With MS2, we obtain for a sheet of Ge₂SeS (remark: doubtful: it includes the strain energy of another functional's geometry) an energy of mixing from GeSe and GeS as such sheets of 7.520 meV/atom.